Calculations on the O adatom on the mixed Al/Ni-terminated NiAl(110) surface (the most weakly bound atom of an adsorbed layer of 10.0 O atoms/nm² (7 per cell), with the others left on the surface, most stable site) with rev-vdW-DF2 yield a vibrational frequency of O in the fixed host (lowest of three modes) of 315 cm⁻¹, a vibrational frequency of O in the fixed host (middle of three modes) of 512 cm⁻¹ and a vibrational frequency of O in the fixed host (highest of three modes) of 644 cm⁻¹.
With rev-vdW-DF2, we obtain for subsurface interstitial O under the ferromagnetic Co(0001) surface (2.1 O atoms/nm², most stable site 2.15 to 4.3 Å deep) a vibrational frequency of O in the fixed host (lowest of three modes) of 484 cm⁻¹, a vibrational frequency of O in the fixed host (middle of three modes) of 492 cm⁻¹ and a vibrational frequency of O in the fixed host (highest of three modes) of 496 cm⁻¹.
Calculations on an extra O atom in amorphous Ta75Si25 (in one cell, at the highest saddle of the easiest endless path, with nearby atoms Ta 1.99, Ta 2.03, Ta 2.04, Ta 2.07 Å away) with DFT-r2SCAN (remark: a learned potential made the glass; no mode is imaginary here, as the unstable one also moves the host) yield a vibrational frequency of O in the fixed host (lowest of three modes) of 215 cm⁻¹, a vibrational frequency of O in the fixed host (middle of three modes) of 500 cm⁻¹ and a vibrational frequency of O in the fixed host (highest of three modes) of 642 cm⁻¹.
Calculations on the O adatom on the mixed Ni/Si-terminated NiSi(111) surface (axes b < a < c, 1.3 O atoms/nm², most stable site) with rev-vdW-DF2 yield a vibrational frequency of O in the fixed host (lowest of three modes) of 204 cm⁻¹, a vibrational frequency of O in the fixed host (middle of three modes) of 540 cm⁻¹ and a vibrational frequency of O in the fixed host (highest of three modes) of 578 cm⁻¹.